First-principles data

- CrSi2-type NbGe₂: DFT-r2SCAN total magnetic moment per atom 0.00 μ_B/atom